Computed values

Calculations on the gas-phase dissociation Ta(NEt)F3⁻ → TaF3 + NEt⁻ with ωB97M-V//ωB97X-D3(BJ) (remark: not checked against measurements) yield a dissociation energy at 0 K of 6.05 eV.
Calculations on the bimolecular gas-phase exchange TiCl4 + BH3 → TiHCl3 + BH2Cl with collision-limit rate theory on r2SCAN-D4//ωB97X-D3(BJ) (remark: not checked against measurements; no saddle was found, and the real rate may be far lower) yield a log10 of an upper bound on the rate constant in cm³ molecule⁻¹ s⁻¹ (100 °C, high-pressure limit) of -19.5, a log10 of an upper bound on the rate constant in cm³ molecule⁻¹ s⁻¹ (200 °C, high-pressure limit) of -17.0, a log10 of an upper bound on the rate constant in cm³ molecule⁻¹ s⁻¹ (300 °C, high-pressure limit) of -15.3 and a log10 of an upper bound on the rate constant in cm³ molecule⁻¹ s⁻¹ (400 °C, high-pressure limit) of -14.2.